Relaxed structures from a DFT study of interstitial O near the interface of Si2N2O on Si(001)

They can include metastable forms and reference structures, such as a clean host or a free molecule. Learned potentials proposed many of the starting structures, and made any amorphous part.

A periodic cell (H8N50O26Si161), relaxed in HSE06:
245
Lattice="11.5491 0 0 0 11.5491 0 -0.0578 0.2343 28.0609" pbc="T T T"
O 7.351 7.514 0.09
N 11.301 0.207 0.161
N 3.427 3.138 0.286
Si 9.486 3.912 0.72
Si 6.549 11.456 0.665
Si 5.032 3.387 0.781
Si 1.355 0.278 0.879
Si 1.373 7.739 0.91
Si 5.907 7.709 0.871
Si 9.687 0.094 0.973
Si 10.488 7.81 1.011
Si 2.099 3.963 1.109
O 5.102 4.638 1.769
Si 5.826 1.696 2.113
Si 9.646 5.877 2.098
Si 5.967 9.678 2.112
Si 1.887 9.784 2.052
Si 9.532 2.062 2.242
Si 1.976 5.953 2.347
Si 9.76 9.684 2.262
Si 1.68 2.051 2.391
Si 5.639 6.021 2.44
Si 3.891 9.799 3.39
Si 3.813 1.932 3.491
Si 7.729 5.907 3.539
Si 7.63 2.027 3.578
Si 11.518 5.776 3.588
Si 7.793 9.653 3.583
Si 0.091 9.754 3.631
Si 11.371 2.044 3.733
Si 3.785 6.058 3.813
Si 3.824 0.079 4.904
Si 7.703 0.074 4.913
Si 3.85 3.925 4.862
Si 7.678 3.97 4.905
Si -0.011 7.772 4.924
Si 11.514 0.089 5.019
Si 11.492 3.952 5.043
Si 7.712 7.778 4.982
Si 3.821 8.009 5.007
Si 1.921 0.098 6.311
Si 5.762 0.087 6.263
Si 9.582 0.071 6.342
Si 1.943 3.918 6.268
Si 5.748 3.963 6.257
Si 9.555 3.951 6.336
Si 1.889 7.843 6.332
Si 5.766 7.841 6.329
Si 9.632 7.788 6.338
Si 5.767 2.034 7.615
Si 1.94 5.849 7.618
Si 5.737 5.866 7.646
Si 1.927 2.026 7.659
Si 9.59 2.018 7.674
Si 9.593 5.855 7.696
Si 1.879 9.748 7.7
Si 9.591 9.713 7.711
Si 5.767 9.759 7.686
Si -0.013 2.025 9.005
Si 3.852 2.043 8.999
Si 7.663 2.026 9.019
Si 0.014 5.817 8.99
Si 3.824 5.836 9.02
Si 7.654 5.851 9.033
Si 3.829 9.743 9.035
Si 7.665 9.746 9.07
Si 11.524 9.733 9.063
Si 0.006 7.741 10.329
Si 3.827 7.774 10.335
Si -0.016 0.131 10.39
Si 7.665 0.142 10.418
Si 3.84 0.151 10.377
Si -0.002 3.919 10.408
Si 3.82 3.922 10.422
Si 7.665 3.919 10.419
Si 7.649 7.782 10.363
Si 9.616 7.74 11.641
Si 9.614 0.128 11.743
Si 1.919 0.185 11.735
Si 5.723 7.74 11.709
Si 1.92 7.772 11.698
Si 5.731 0.146 11.78
Si 1.898 3.911 11.822
Si 5.736 3.895 11.796
Si 9.614 3.907 11.77
Si 9.63 9.668 12.949
Si 5.698 9.69 12.987
Si 1.91 9.755 12.954
Si 5.749 5.831 13.114
Si 1.925 5.885 13.118
Si 9.576 5.872 13.063
Si 9.657 1.998 13.189
Si 1.892 2.01 13.27
Si 5.722 2.024 13.261
Si 7.671 9.55 14.201
Si 3.776 9.703 14.339
Si 0.005 9.833 14.279
Si 11.495 5.999 14.391
Si 7.733 1.95 14.532
Si 3.855 5.809 14.507
Si 7.676 5.788 14.467
Si -0.03 2.045 14.697
Si 3.791 1.991 14.712
Si 7.659 11.372 15.589
Si 3.778 7.809 15.719
Si 7.601 7.76 15.729
Si -0.017 8.004 15.665
Si 0.001 4.194 15.848
Si 7.816 3.901 15.9
Si 3.796 11.442 15.91
Si 11.441 11.493 15.943
Si 3.809 4.008 16.079
Si 9.559 8.23 16.904
Si 5.846 10.687 16.887
Si 1.856 7.863 17.081
Si 5.654 8.174 17.058
Si 5.895 3.666 17.224
Si 9.365 11.119 17.16
Si 9.732 4.429 17.309
Si 1.802 4.64 17.321
Si 1.83 11.095 17.262
O 9.285 1.005 17.995
N 1.692 6.299 18.021
N 1.909 9.438 17.982
N 9.108 9.592 18.045
N 6.081 2.188 18.254
H 10.051 3.359 18.274
O 5.327 7.251 18.418
O 1.507 3.488 18.473
Si 9.775 6.586 18.451
N 1.937 0.645 18.609
N 6.306 4.681 18.621
Si 6.153 0.49 18.716
N 8.266 7.156 19.077
Si 1.734 2.196 19.413
Si 5.502 5.966 19.417
Si 8.844 1.453 19.476
Si 6.638 3.252 19.5
Si 8.308 8.848 19.466
N 11.027 7.036 19.632
N 4.859 11.201 19.592
Si 3.319 0.33 19.709
Si 1.12 6.546 19.673
Si 1.666 9.441 19.686
N 7.493 0.474 19.863
H 7.908 6.676 19.895
O 6.824 9.384 19.916
N 3.374 2.038 19.963
N 8.24 3.009 19.957
N 4.11 5.122 19.992
O 0.092 9.64 20.036
N 2.114 7.894 20.335
O 10.118 1.161 20.43
N 2.537 10.609 20.609
Si 4.118 3.403 20.653
Si 10.854 8.385 20.715
Si 5.517 9.999 20.735
O 5.709 3.11 20.838
N 1.344 5.301 20.77
O 6.271 6.462 20.821
N 0.803 2.481 20.919
N 9.236 8.78 20.931
Si 2.998 5.461 21.235
N 4.734 8.576 21.423
Si 7.49 0.324 21.576
Si 10.842 2.058 21.572
Si 8.431 3.248 21.672
O 10.04 3.481 21.773
Si 1.337 3.889 21.773
Si 3.085 8.113 21.8
N 3.055 3.866 21.867
N 6.024 11.123 21.973
H 7.693 4.419 22.125
Si 5.91 7.436 22.099
O -0.027 8.161 22.18
Si 2.424 10.752 22.284
N 8.705 10.962 22.325
N 8.038 1.753 22.472
N 3.069 6.564 22.51
Si 8.687 9.279 22.468
N 7.167 8.468 22.729
O 1.071 11.396 22.829
O 3.61 11.695 22.752
N 2.594 9.231 22.984
Si 5.138 0.297 23.217
N 10.747 1.403 23.187
Si 9.137 0.7 23.387
N 5.158 2.008 23.374
H 6.025 2.523 23.392
N 0.789 4.252 23.414
N 5.385 6.371 23.462
H 6.769 8.838 23.592
Si 11.104 8.061 23.743
Si 0.795 1.06 23.866
N 2.168 2.112 23.924
O 7.956 6.072 23.869
N 9.742 9.118 23.898
Si 3.777 5.947 23.987
N 10.534 6.493 23.96
Si 3.842 2.568 24.27
N 3.477 4.285 24.436
Si 11.312 5.086 24.417
Si 6.535 5.965 24.608
Si 2.204 9.332 24.642
Si 1.864 3.662 24.65
Si 9.209 5.939 24.838
N 0.886 8.194 24.842
N 5.438 11.315 24.803
H 1.793 10.674 24.937
N 8.54 11.561 24.889
N 9.869 4.35 25.024
H 5.209 10.379 25.107
O 6.577 4.465 25.214
Si 9.208 10.024 25.262
O 0.536 0.668 25.42
N 3.217 6.766 25.407
O 3.462 9.271 25.74
O 6.43 7.098 25.779
N 4.074 1.986 25.92
N 0.705 5.49 25.851
Si 1.522 6.959 25.867
Si 5.412 0.942 26.046
N 6.859 1.926 26.105
O 8.071 9.18 26.073
N 9.788 1.733 26.324
N 1.562 3.168 26.294
O 8.909 6.68 26.253
O 10.397 10.471 26.284
Si 8.256 0.965 26.352
Si 10.962 0.458 26.532
Si 9.755 3.427 26.45
Si 6.882 3.586 26.564
Si 7.694 7.706 26.595
Si 3.553 7.921 26.656
Si 2.851 2.302 27.069
Si 0.795 4.38 27.238
N 8.356 3.868 27.366
N 1.987 7.649 27.387
O 5.721 4.098 27.512
O 5.446 11.66 27.457
O 2.331 0.885 27.715
N 10.775 3.997 27.695
H 10.016 8.18 27.664
O 4.702 7.992 27.758
N 8.138 0.276 27.99

A periodic cell (H8N50O26Si161), relaxed in HSE06:
245
Lattice="11.5491 0 0 0 11.5491 0 -0.0578 0.2343 28.0609" pbc="T T T"
O 7.351 7.513 0.09
N 11.301 0.207 0.161
N 3.428 3.138 0.286
Si 9.487 3.911 0.72
Si 6.55 11.455 0.665
Si 5.034 3.385 0.781
Si 1.355 0.277 0.878
Si 1.374 7.739 0.91
Si 5.908 7.707 0.871
Si 9.688 0.093 0.972
Si 10.488 7.81 1.011
Si 2.1 3.962 1.109
O 5.104 4.635 1.771
Si 5.827 1.695 2.113
Si 9.646 5.876 2.098
Si 5.967 9.676 2.112
Si 1.888 9.784 2.051
Si 9.533 2.062 2.242
Si 1.976 5.953 2.347
Si 9.761 9.683 2.262
Si 1.681 2.05 2.391
Si 5.639 6.02 2.44
Si 3.891 9.798 3.391
Si 3.813 1.931 3.491
Si 7.729 5.907 3.539
Si 7.631 2.026 3.578
Si 11.518 5.775 3.588
Si 7.794 9.652 3.583
Si 0.092 9.753 3.631
Si 11.372 2.043 3.733
Si 3.785 6.058 3.812
Si 3.825 0.078 4.904
Si 7.703 0.073 4.913
Si 3.851 3.924 4.862
Si 7.678 3.97 4.905
Si -0.01 7.771 4.924
Si 11.515 0.088 5.019
Si 11.493 3.952 5.043
Si 7.713 7.777 4.982
Si 3.821 8.008 5.007
Si 1.922 0.097 6.311
Si 5.762 0.086 6.263
Si 9.582 0.07 6.342
Si 1.944 3.917 6.268
Si 5.749 3.963 6.257
Si 9.556 3.95 6.336
Si 1.889 7.842 6.332
Si 5.767 7.84 6.329
Si 9.632 7.787 6.339
Si 5.767 2.033 7.615
Si 1.941 5.848 7.618
Si 5.737 5.865 7.646
Si 1.928 2.026 7.659
Si 9.59 2.017 7.674
Si 9.594 5.854 7.696
Si 1.88 9.747 7.7
Si 9.592 9.713 7.712
Si 5.768 9.759 7.686
Si -0.013 2.024 9.005
Si 3.853 2.043 8.999
Si 7.663 2.025 9.019
Si 0.015 5.816 8.99
Si 3.824 5.836 9.02
Si 7.655 5.85 9.033
Si 3.83 9.742 9.035
Si 7.665 9.745 9.07
Si 11.525 9.732 9.063
Si 0.007 7.74 10.329
Si 3.827 7.773 10.335
Si -0.016 0.13 10.39
Si 7.666 0.141 10.418
Si 3.841 0.15 10.377
Si -0.002 3.918 10.408
Si 3.82 3.922 10.422
Si 7.665 3.918 10.419
Si 7.649 7.781 10.363
Si 9.617 7.74 11.641
Si 9.614 0.127 11.743
Si 1.919 0.184 11.735
Si 5.723 7.74 11.709
Si 1.92 7.771 11.697
Si 5.731 0.145 11.78
Si 1.898 3.91 11.821
Si 5.737 3.894 11.796
Si 9.614 3.906 11.77
Si 9.63 9.667 12.949
Si 5.698 9.689 12.987
Si 1.911 9.755 12.953
Si 5.749 5.83 13.114
Si 1.925 5.884 13.117
Si 9.577 5.871 13.063
Si 9.658 1.997 13.189
Si 1.893 2.01 13.27
Si 5.723 2.023 13.261
Si 7.671 9.55 14.201
Si 3.776 9.703 14.339
Si 0.005 9.833 14.278
Si 11.496 5.998 14.391
Si 7.734 1.949 14.532
Si 3.855 5.808 14.507
Si 7.677 5.787 14.467
Si -0.03 2.044 14.697
Si 3.792 1.991 14.712
Si 7.659 11.371 15.59
Si 3.779 7.809 15.719
Si 7.602 7.76 15.729
Si -0.017 8.004 15.665
Si 0.002 4.194 15.848
Si 7.816 3.9 15.9
Si 3.796 11.441 15.91
Si 11.441 11.493 15.943
Si 3.81 4.008 16.079
Si 9.56 8.23 16.904
Si 5.846 10.685 16.888
Si 1.856 7.863 17.081
Si 5.655 8.174 17.057
Si 5.895 3.666 17.224
Si 9.365 11.119 17.16
Si 9.732 4.429 17.309
Si 1.803 4.64 17.321
Si 1.83 11.095 17.261
O 9.285 1.005 17.995
N 1.692 6.299 18.021
N 1.909 9.438 17.982
N 9.109 9.592 18.045
N 6.082 2.189 18.254
H 10.052 3.359 18.274
O 5.329 7.252 18.418
O 1.507 3.488 18.472
Si 9.775 6.586 18.451
N 1.937 0.645 18.609
N 6.306 4.682 18.621
Si 6.153 0.49 18.716
N 8.267 7.156 19.078
Si 1.734 2.196 19.413
Si 5.503 5.967 19.416
Si 8.844 1.453 19.476
Si 6.639 3.252 19.5
Si 8.309 8.848 19.466
N 11.027 7.036 19.632
N 4.86 11.201 19.591
Si 3.32 0.33 19.709
Si 1.121 6.547 19.673
Si 1.666 9.441 19.686
N 7.493 0.474 19.863
H 7.909 6.675 19.896
O 6.824 9.384 19.916
N 3.374 2.038 19.962
N 8.24 3.009 19.957
N 4.111 5.123 19.992
O 0.092 9.64 20.036
N 2.114 7.894 20.335
O 10.118 1.161 20.43
N 2.538 10.61 20.609
Si 4.118 3.404 20.653
Si 10.854 8.385 20.714
Si 5.518 9.999 20.735
O 5.709 3.111 20.837
N 1.345 5.301 20.77
O 6.272 6.462 20.821
N 0.804 2.481 20.918
N 9.236 8.78 20.931
Si 2.999 5.461 21.234
N 4.734 8.576 21.423
Si 7.491 0.324 21.576
Si 10.842 2.058 21.572
Si 8.431 3.248 21.672
O 10.04 3.481 21.772
Si 1.338 3.889 21.773
Si 3.086 8.113 21.8
N 3.055 3.866 21.866
N 6.024 11.123 21.973
H 7.693 4.419 22.125
Si 5.91 7.436 22.099
O -0.027 8.16 22.18
Si 2.424 10.753 22.284
N 8.706 10.962 22.325
N 8.038 1.753 22.472
N 3.07 6.564 22.509
Si 8.688 9.28 22.468
N 7.167 8.469 22.729
O 1.071 11.396 22.828
O 3.611 11.694 22.753
N 2.594 9.231 22.984
Si 5.139 0.297 23.217
N 10.748 1.404 23.186
Si 9.138 0.701 23.387
N 5.159 2.008 23.374
H 6.026 2.523 23.391
N 0.789 4.251 23.414
N 5.385 6.371 23.462
H 6.769 8.84 23.59
Si 11.104 8.061 23.742
Si 0.795 1.06 23.866
N 2.169 2.112 23.924
O 7.956 6.072 23.868
N 9.742 9.118 23.898
Si 3.777 5.947 23.987
N 10.534 6.492 23.96
Si 3.842 2.568 24.27
N 3.478 4.285 24.436
Si 11.312 5.086 24.417
Si 6.535 5.965 24.608
Si 2.205 9.332 24.642
Si 1.864 3.662 24.65
Si 9.209 5.939 24.837
N 0.886 8.194 24.842
N 5.439 11.315 24.803
H 1.792 10.673 24.936
N 8.54 11.561 24.889
N 9.87 4.349 25.024
H 5.209 10.379 25.108
O 6.577 4.465 25.214
Si 9.208 10.024 25.262
O 0.536 0.668 25.419
N 3.218 6.766 25.407
O 3.463 9.271 25.739
O 6.43 7.098 25.779
N 4.075 1.986 25.92
N 0.706 5.49 25.85
Si 1.522 6.959 25.867
Si 5.413 0.942 26.046
N 6.859 1.926 26.105
O 8.071 9.18 26.073
N 9.788 1.733 26.324
N 1.563 3.168 26.294
O 8.909 6.68 26.252
O 10.397 10.471 26.284
Si 8.257 0.965 26.352
Si 10.962 0.458 26.531
Si 9.755 3.427 26.45
Si 6.882 3.586 26.565
Si 7.694 7.706 26.594
Si 3.553 7.921 26.656
Si 2.852 2.302 27.069
Si 0.796 4.38 27.238
N 8.356 3.868 27.367
N 1.987 7.649 27.386
O 5.721 4.099 27.512
O 5.447 11.659 27.457
O 2.331 0.884 27.715
N 10.776 3.997 27.695
H 10.016 8.18 27.664
O 4.702 7.992 27.758
N 8.138 0.275 27.99

A periodic cell (H8N50O26Si161, charge -1, net moment 1 μB), relaxed in HSE06:
245
Lattice="11.5491 0 0 0 11.5491 0 -0.0578 0.2343 28.0609" pbc="T T T"
O 7.393 7.609 0.038
N 11.28 0.233 0.175
N 3.392 3.222 0.345
Si 6.512 11.452 0.663
Si 5.005 3.563 0.834
Si 8.961 4.084 0.799
Si 1.333 0.293 0.899
Si 5.957 7.547 0.853
Si 1.394 7.726 0.929
Si 9.653 0.149 0.985
Si 10.518 7.825 1.047
Si 2.005 3.971 1.128
O 7.325 4.455 1.398
Si 6.148 5.502 2.027
Si 1.903 9.782 2.046
Si 5.769 1.761 2.136
Si 5.968 9.588 2.106
Si 9.453 2.151 2.189
Si 9.736 5.902 2.163
Si 9.765 9.716 2.254
Si 1.636 2.052 2.419
Si 2.056 5.94 2.351
Si 3.915 9.724 3.378
Si 3.777 1.869 3.494
Si 4.082 5.814 3.526
Si 7.608 2.028 3.592
Si 0.056 5.794 3.614
Si 7.832 5.976 3.625
Si 7.801 9.65 3.584
Si 0.103 9.76 3.624
Si 11.296 2.065 3.705
Si 3.889 3.858 4.835
Si 3.963 7.797 4.83
Si 7.697 0.072 4.911
Si 7.715 3.984 4.912
Si 0.044 7.778 4.927
Si 3.837 11.556 4.894
Si 11.509 0.105 4.997
Si 11.515 3.949 5.04
Si 7.758 7.817 5.039
Si 1.976 3.89 6.243
Si 5.779 3.939 6.249
Si 2.009 7.762 6.231
Si 1.93 0.072 6.286
Si 5.766 0.064 6.265
Si 9.588 0.06 6.334
Si 9.584 3.943 6.344
Si 5.791 7.821 6.323
Si 9.693 7.793 6.356
Si 1.961 2 7.64
Si 5.787 2.016 7.612
Si 1.969 5.819 7.593
Si 5.757 5.845 7.638
Si 1.943 9.686 7.629
Si 9.615 2.004 7.671
Si 9.618 5.849 7.698
Si 5.771 9.738 7.682
Si 9.627 9.711 7.717
Si 0.019 2.005 8.991
Si 3.874 2.029 8.996
Si 7.685 2.01 9.014
Si 0.045 5.802 8.978
Si 3.842 5.822 9.011
Si 7.673 5.837 9.028
Si 0.035 9.7 9.025
Si 3.844 9.732 9.031
Si 7.683 9.726 9.056
Si 0.029 7.725 10.318
Si 3.837 7.761 10.328
Si 0.026 0.102 10.366
Si 3.856 0.139 10.376
Si 7.683 0.123 10.409
Si 0.021 3.902 10.396
Si 3.835 3.911 10.417
Si 7.682 3.906 10.413
Si 7.662 7.768 10.358
Si 9.634 7.73 11.631
Si 9.643 0.107 11.72
Si 1.938 0.176 11.737
Si 5.733 7.732 11.703
Si 1.933 7.764 11.695
Si 5.749 0.134 11.775
Si 1.913 3.903 11.819
Si 5.751 3.887 11.791
Si 9.634 3.895 11.76
Si 9.643 9.657 12.943
Si 1.919 9.747 12.955
Si 5.707 9.68 12.985
Si 5.758 5.824 13.111
Si 1.933 5.878 13.116
Si 9.59 5.862 13.055
Si 9.675 1.982 13.175
Si 1.904 2.005 13.271
Si 5.734 2.016 13.256
Si 7.681 9.544 14.197
Si 3.784 9.7 14.34
Si 0.013 9.829 14.281
Si 11.503 5.997 14.391
Si 7.748 1.943 14.524
Si 3.862 5.808 14.505
Si 7.688 5.782 14.462
Si -0.022 2.042 14.696
Si 3.802 1.989 14.711
Si 7.663 11.367 15.585
Si 3.779 7.807 15.721
Si 7.606 7.755 15.727
Si -0.017 8.003 15.671
Si 0.002 4.195 15.85
Si 7.82 3.895 15.898
Si 3.8 11.441 15.911
Si 11.444 11.493 15.946
Si 3.808 4.011 16.078
Si 9.556 8.23 16.911
Si 5.85 10.686 16.889
Si 1.856 7.867 17.089
Si 5.656 8.172 17.057
Si 5.89 3.67 17.221
Si 9.362 11.12 17.162
Si 9.731 4.432 17.313
Si 1.8 4.646 17.327
Si 1.832 11.101 17.268
O 9.271 1.004 17.997
N 1.688 6.305 18.03
N 1.911 9.444 17.987
N 9.1 9.596 18.047
N 6.067 2.192 18.25
H 10.056 3.361 18.274
O 5.324 7.253 18.417
O 1.504 3.491 18.473
Si 9.769 6.591 18.464
N 1.933 0.653 18.615
N 6.295 4.686 18.619
Si 6.139 0.495 18.718
N 8.26 7.167 19.084
Si 1.728 2.205 19.423
Si 5.494 5.971 19.421
Si 8.832 1.457 19.479
Si 6.627 3.254 19.496
Si 8.3 8.86 19.475
N 11.018 7.04 19.645
N 4.844 11.204 19.591
Si 3.306 0.336 19.726
Si 1.113 6.55 19.686
Si 1.656 9.448 19.691
N 7.475 0.485 19.867
N 8.231 3.017 19.944
H 7.895 6.687 19.9
O 6.815 9.397 19.928
N 3.367 2.046 19.972
N 4.106 5.128 20.002
O 0.078 9.646 20.023
N 2.102 7.904 20.344
O 10.111 1.172 20.426
N 2.513 10.618 20.623
Si 4.112 3.408 20.669
Si 10.847 8.397 20.723
Si 5.505 10.014 20.746
O 5.704 3.112 20.837
N 1.339 5.297 20.771
O 6.264 6.479 20.819
N 0.799 2.488 20.924
N 9.23 8.799 20.934
Si 2.989 5.468 21.243
N 4.721 8.591 21.424
Si 7.464 0.347 21.584
Si 10.832 2.072 21.572
Si 8.418 3.267 21.66
O 10.028 3.497 21.753
Si 1.334 3.889 21.796
Si 3.071 8.129 21.814
N 3.053 3.876 21.882
N 5.995 11.151 21.981
H 7.685 4.447 22.095
Si 5.897 7.453 22.1
O -0.028 8.189 22.185
Si 2.397 10.769 22.302
N 8.682 10.986 22.325
N 8.017 1.779 22.464
N 3.043 6.577 22.512
Si 8.68 9.303 22.473
O 3.576 0.194 22.719
N 7.163 8.478 22.732
O 1.05 11.409 22.861
N 2.597 9.251 23.008
Si 5.096 0.331 23.221
N 10.726 1.425 23.183
Si 9.116 0.731 23.387
N 5.106 2.04 23.391
N 0.766 4.261 23.41
H 5.972 2.552 23.47
N 5.357 6.398 23.45
H 6.783 8.82 23.614
Si 11.093 8.077 23.75
Si 0.764 1.085 23.89
O 7.925 6.046 23.868
N 10.51 6.509 23.936
N 9.744 9.156 23.894
N 2.115 2.152 23.961
Si 3.752 5.959 23.99
Si 3.782 2.593 24.299
Si 11.28 5.095 24.399
N 3.431 4.309 24.462
Si 6.497 5.954 24.59
Si 1.806 3.719 24.725
Si 2.199 9.333 24.674
Si 9.192 5.948 24.825
N 5.363 11.326 24.803
N 0.874 8.195 24.853
N 8.519 11.607 24.883
N 9.849 4.366 25.019
H 1.784 10.677 24.966
O 6.436 4.436 25.132
H 5.141 10.384 25.094
Si 9.184 10.068 25.25
O 0.486 0.674 25.431
N 3.204 6.785 25.398
N 0.723 5.451 25.813
O 6.424 7.068 25.781
O 3.452 9.271 25.781
N 4.024 2.008 25.948
Si 1.511 6.943 25.868
O 8.007 9.215 25.985
Si 5.348 0.942 26.061
N 6.789 1.919 26.091
O 8.925 6.75 26.209
O 10.341 10.506 26.306
Si 8.216 1.005 26.358
N 9.742 1.778 26.36
N 1.502 3.173 26.358
Si 9.698 3.493 26.502
Si 6.759 3.592 26.503
Si 7.689 7.742 26.545
Si 10.914 0.5 26.554
Si 3.546 7.902 26.678
Si 2.827 2.358 27.122
N 8.23 3.93 27.243
Si 0.649 4.37 27.292
O 5.566 4.081 27.434
N 1.976 7.626 27.392
O 5.401 11.645 27.463
H 10.063 8.142 27.689
O 2.337 0.928 27.77
N 10.62 4.115 27.76
O 4.702 7.912 27.776
N 8.094 0.294 27.991

A periodic cell (H8N50O26Si161, charge -2), relaxed in HSE06:
245
Lattice="11.5491 0 0 0 11.5491 0 -0.0578 0.2343 28.0609" pbc="T T T"
O 7.373 7.586 0.052
N 11.288 0.223 0.18
N 3.415 3.234 0.356
Si 6.513 11.429 0.681
Si 5.045 3.604 0.846
Si 8.952 4.079 0.798
Si 1.341 0.297 0.912
Si 5.932 7.505 0.883
Si 1.385 7.719 0.934
Si 9.657 0.14 0.993
Si 2.036 3.993 1.135
Si 10.511 7.816 1.055
O 7.376 4.468 1.376
Si 6.064 5.439 1.994
Si 5.784 1.756 2.087
Si 5.964 9.559 2.102
Si 1.902 9.781 2.051
Si 9.46 2.146 2.187
Si 9.74 5.89 2.171
Si 9.758 9.708 2.262
Si 1.647 2.069 2.42
Si 2.064 5.959 2.377
Si 3.913 9.738 3.387
Si 3.8 1.906 3.48
Si 4.114 5.919 3.506
Si 7.6 2.02 3.574
Si 0.056 5.804 3.611
Si 7.789 5.951 3.562
Si 7.788 9.639 3.588
Si 0.098 9.761 3.626
Si 11.302 2.073 3.702
Si 3.885 3.929 4.795
Si 3.834 0.041 4.88
Si 7.692 0.073 4.902
Si 7.708 3.987 4.888
Si 0.032 7.781 4.935
Si 3.914 7.827 4.861
Si 11.507 0.112 4.994
Si 11.513 3.959 5.038
Si 7.732 7.784 5.013
Si 1.984 3.906 6.225
Si 5.768 3.956 6.225
Si 1.929 0.087 6.282
Si 5.76 0.075 6.257
Si 9.582 0.063 6.327
Si 9.572 3.944 6.329
Si 1.984 7.793 6.256
Si 5.773 7.833 6.315
Si 9.665 7.79 6.341
Si 1.957 2.019 7.629
Si 5.78 2.034 7.596
Si 1.96 5.83 7.589
Si 5.75 5.854 7.626
Si 1.924 9.71 7.641
Si 9.61 2.01 7.663
Si 9.609 5.849 7.689
Si 5.765 9.747 7.676
Si 9.614 9.712 7.708
Si 0.014 2.015 8.984
Si 3.869 2.038 8.987
Si 7.676 2.02 9.004
Si 0.036 5.808 8.972
Si 3.837 5.83 9.003
Si 7.664 5.844 9.02
Si 0.017 9.714 9.028
Si 3.838 9.742 9.027
Si 7.675 9.737 9.052
Si 0.022 7.733 10.313
Si 3.833 7.768 10.323
Si 0.015 0.116 10.365
Si 3.851 0.149 10.371
Si 7.677 0.135 10.404
Si 0.014 3.91 10.392
Si 3.83 3.919 10.411
Si 7.676 3.913 10.408
Si 7.657 7.776 10.352
Si 9.629 7.738 11.628
Si 9.635 0.119 11.72
Si 1.932 0.183 11.732
Si 5.729 7.738 11.699
Si 1.929 7.77 11.691
Si 5.744 0.142 11.772
Si 1.908 3.909 11.814
Si 5.746 3.892 11.787
Si 9.628 3.902 11.757
Si 9.64 9.665 12.94
Si 5.704 9.687 12.983
Si 1.917 9.753 12.952
Si 5.754 5.83 13.107
Si 1.93 5.883 13.113
Si 9.586 5.869 13.052
Si 9.669 1.991 13.176
Si 1.9 2.01 13.268
Si 5.73 2.022 13.254
Si 7.679 9.551 14.196
Si 3.781 9.704 14.338
Si 0.011 9.835 14.279
Si 11.501 6.002 14.388
Si 7.743 1.949 14.525
Si 3.859 5.811 14.505
Si 7.684 5.788 14.461
Si -0.025 2.047 14.695
Si 3.798 1.992 14.71
Si 7.66 11.372 15.589
Si 3.777 7.811 15.721
Si 7.605 7.761 15.726
Si -0.018 8.008 15.669
Si 0.001 4.2 15.849
Si 7.816 3.901 15.897
Si 3.798 11.443 15.912
Si 11.443 11.496 15.947
Si 3.808 4.013 16.079
Si 9.556 8.233 16.911
Si 5.848 10.69 16.893
Si 1.854 7.868 17.089
Si 5.655 8.173 17.057
Si 5.891 3.67 17.224
Si 9.362 11.123 17.164
Si 9.729 4.436 17.31
Si 1.8 4.646 17.327
Si 1.832 11.102 17.27
O 9.273 1.004 18.003
N 1.687 6.305 18.031
N 1.909 9.444 17.989
N 9.1 9.598 18.049
N 6.071 2.192 18.253
H 10.05 3.364 18.273
O 5.325 7.251 18.416
O 1.505 3.489 18.471
Si 9.77 6.593 18.463
N 1.933 0.652 18.617
N 6.301 4.686 18.622
Si 6.14 0.494 18.726
N 8.261 7.168 19.085
Si 1.729 2.204 19.425
Si 5.497 5.97 19.424
Si 8.835 1.454 19.487
Si 6.633 3.253 19.499
Si 8.301 8.86 19.479
N 11.019 7.036 19.646
N 4.845 11.203 19.598
Si 3.306 0.334 19.732
Si 1.116 6.546 19.689
Si 1.656 9.445 19.695
N 7.477 0.483 19.872
H 7.897 6.688 19.902
O 6.817 9.397 19.932
N 3.37 2.045 19.97
N 8.234 3.014 19.951
N 4.109 5.125 20.001
O 0.077 9.64 20.026
N 2.104 7.902 20.345
O 10.116 1.169 20.431
N 2.51 10.616 20.624
Si 4.117 3.405 20.672
Si 10.847 8.391 20.726
O 5.708 3.11 20.838
N 1.345 5.292 20.77
O 6.266 6.48 20.819
Si 5.508 10.014 20.756
N 0.801 2.484 20.924
N 9.231 8.796 20.936
Si 2.993 5.464 21.244
N 4.724 8.589 21.427
Si 7.469 0.343 21.593
Si 10.836 2.068 21.581
Si 8.421 3.26 21.671
O 10.03 3.492 21.757
Si 1.341 3.881 21.802
Si 3.074 8.127 21.818
N 3.059 3.874 21.881
N 5.999 11.151 21.987
H 7.687 4.441 22.102
Si 5.9 7.449 22.106
O -0.029 8.177 22.187
Si 2.397 10.768 22.306
N 8.69 10.982 22.325
N 8.023 1.772 22.472
N 3.051 6.575 22.512
Si 8.684 9.299 22.479
O 3.581 0.194 22.705
N 7.167 8.473 22.734
O 1.056 11.418 22.864
N 2.595 9.249 23.009
Si 5.095 0.334 23.227
N 10.729 1.421 23.191
Si 9.121 0.721 23.399
N 5.1 2.042 23.394
N 0.772 4.253 23.403
H 5.967 2.546 23.508
N 5.366 6.391 23.45
H 6.805 8.786 23.634
Si 11.092 8.066 23.754
Si 0.772 1.091 23.903
O 7.933 6.046 23.869
N 10.509 6.501 23.942
N 9.746 9.147 23.895
N 2.115 2.162 23.97
Si 3.761 5.956 23.995
Si 3.779 2.59 24.319
Si 11.279 5.081 24.387
N 3.438 4.311 24.467
Si 6.506 5.938 24.592
Si 2.193 9.324 24.679
Si 1.808 3.741 24.753
Si 9.194 5.933 24.836
N 5.357 11.32 24.803
N 0.875 8.179 24.85
N 8.52 11.587 24.887
N 9.856 4.352 25.012
H 1.765 10.665 24.96
O 6.456 4.414 25.111
H 5.143 10.377 25.091
Si 9.187 10.051 25.262
O 0.495 0.664 25.438
N 3.213 6.791 25.394
N 0.764 5.413 25.778
O 6.427 7.049 25.782
O 3.439 9.272 25.788
Si 1.522 6.926 25.863
N 4.031 1.998 25.958
O 8.016 9.189 25.993
Si 5.355 0.93 26.072
N 6.799 1.9 26.08
O 8.924 6.729 26.221
O 10.354 10.491 26.304
Si 8.222 0.99 26.369
N 9.752 1.76 26.35
N 1.525 3.159 26.375
Si 9.713 3.475 26.5
Si 6.769 3.574 26.497
Si 10.923 0.487 26.562
Si 7.684 7.721 26.567
Si 3.542 7.902 26.687
Si 2.852 2.36 27.153
N 8.245 3.909 27.227
Si 0.669 4.356 27.303
O 5.574 4.063 27.407
N 1.969 7.609 27.389
O 5.415 11.624 27.462
N 10.639 4.104 27.745
H 10.048 8.148 27.699
O 2.353 0.923 27.786
O 4.699 7.921 27.775
N 8.103 0.28 27.994
